First-principles data

| crystal | symmetry | system | theory | remark | result |
|---|---|---|---|---|---|
| Hg2CdTe2S | Cmc21 | - | r2SCAN+rVV10 | - | enthalpy of formation -0.3 eV atom⁻¹ |
| Li2IrGa | F-43m | - | r2SCAN with spin–orbit coupling | The undoped crystal's own electrons and holes change the coefficient by 10 μV/K or more up to 10²¹ per cm³ at 300 K, up to 10²¹ at 600 K and up to 10²¹ at 900 K, and the second set's often at heavier doping and lower temperature too. Those values, of which some even have their sign reversed, hang on the overlap, and on giving electrons and holes the same relaxation time. HSE06 gives these bands no gap | Seebeck coefficient S of the undoped material at 300 K -5 μV K⁻¹; Seebeck coefficient S of the undoped material at 600 K -9 μV K⁻¹; Seebeck coefficient S of the undoped material at 900 K -13 μV K⁻¹ |
| LaBiO2Se | P21/m | T/K = 600 | r2SCAN | - | lattice thermal conductivity 1.6 W/mK; lattice thermal conductivity κl in the absence of isotopic disorder 1.6 W/mK; lattice thermal conductivity at a grain size of 100 nm 1.4 W/mK; lattice thermal diffusivity 0.83 mm²/s; constant-volume volumetric heat capacity ρc_v 1.90 MJ/(m³ K); heat-capacity-weighted anharmonic linewidth (% of frequency) 7.4 |
| ZnAlON | Pmc21 | - | r2SCAN | - | wavenumber of the most intense infrared band 547 cm^-1; IR intensity of the most intense mode 688 km/mol; total intensity of the IR-active modes 2986 km/mol; highest polar longitudinal optical phonon frequency 904 cm^-1 |